Computed values

According to RPBE//rev-vdW-DF2, scission of CH2CCH2* into CH2CCH* and H* on Si-terminated MnP-type RhSi(011) (cell axes ordered b < a < c) has an activation barrier from the adsorbed reactant of 1.19 eV and an energy of the transition state relative to the gas-phase reactant of 0.26 eV.
According to RPBE//rev-vdW-DF2, CH3CHCHC(CH3)O* → CH3CCHC(CH3)O* + H* on Mo(110) has an activation barrier from the adsorbed reactant of 0.30 eV and an energy of the transition state relative to the gas-phase reactant of -0.97 eV.
At the rev-vdW-DF2 level, the dissociation step *Al(C2H5)3I → *Al(C2H5)2I + *C2H5 on the Al-terminated (001) facet of theta-phase CuAl2 (remark: this method missed its lab check; the saddle is mainly another motion than the bond's breaking) shows an activation barrier from the adsorbed reactant of 0.38 eV.
At the r2SCAN+rVV10//rev-vdW-DF2 level, the reaction Al(CH3O)(CH3)* → Al(CH3O)* + CH3* on Al-terminated Al3Ta(110) (remark: the same calculation in rev-vdW-DF2 missed its lab check) shows an activation barrier from the adsorbed reactant of 1.09 eV.
At the rev-vdW-DF2 level, CHNH* → CNH* + H* on Ni(111) (remark: this method missed its lab check) shows an activation barrier from the adsorbed reactant of 0.81 eV.
According to rev-vdW-DF2, the reaction cyclo[C(CH2CH3)CH2CH2CH2CH2]* → cyclo[C(CH2CH3)CH2CH2CH2CH]* + H* on Al-terminated RuAl(100) (remark: this method missed its lab check) has an activation barrier from the adsorbed reactant of 1.09 eV.
At the optB88-vdW//rev-vdW-DF2 level, the reaction TiCpCl3* → Ti(cyclo[CCHCHCHCH])Cl3* + H* on Al-terminated γ-TiAl(110) (remark: the same calculation in rev-vdW-DF2 missed its lab check) shows an activation barrier from the adsorbed reactant of 1.19 eV and an energy of the transition state relative to the gas-phase reactant of 0.11 eV.
At the rev-vdW-DF2 level, SiH2OC(CH3)(CHC(CH3)(O))_ad → acac_ad + SiH2_ad on NiSi2(111) (Si termination) (acac: acetylacetonate) (remark: this method missed its lab check) shows an activation barrier from the adsorbed reactant of 1.12 eV.